Calculated properties

compound; space group; case; method; remark; hafnium-177 hyperfine interaction tensor eigenvalue closest to zero [MHz]; ¹⁷⁷Hf principal hyperfine coupling constant (middle by magnitude) [MHz]; ¹⁷⁷Hf HFC principal value A_ii (greatest in magnitude) [MHz]
monoclinic HfO2; P21/c; Ba on Hf's site, charge -1, spin 1/2, about C1 symmetry, nucleus: Hf with 7 O at 2.02 to 2.32 Å, 2.12 Å from the atom with the most spin; hybrid DFT (HSE06); "this charge is never the stable one; the isotropic part lacks core polarization"; -2.37; -6.93; -7.19
α-quartz SiO₂; -; Hf–Hf complex (HfSi–HfSi), charge -1, spin 1/2, about C1 symmetry, nucleus: Hf with 4 O at 1.95 to 1.98 Å, part of the defect and with the most spin; hybrid DFT (HSE06); "hardly checked against measurements for such a metal; the orbital term is left out, and may be large; the isotropic part lacks core polarization"; 347; 356; 388
ordered Hf₀.₅Zr₀.₅O₂; Pc, No. 7; Ta–Y complex (TaHf–YZr), polar orthorhombic phase, Hf and Zr in alternate (001) planes, charge -1, spin 1/2, about C1 symmetry, nucleus: Hf with 7 O at 2.05 to 2.28 Å, 3.79 Å from the atom with the most spin; hybrid DFT (HSE06); "hardly checked against measurements for such a metal; the isotropic part lacks core polarization"; 2.75; 2.90; 4.02
hafnon (HfSiO₄); -; La–vacancy complex (LaHf–VO), charge 0, spin 1/2, about Cs symmetry, nucleus: Hf with 7 O at 2.04 to 2.25 Å, 3.16 Å from the atom with the most spin; hybrid DFT (HSE06); "this charge is never the stable one; the isotropic part lacks core polarization"; -0.87; -6.77; -7.03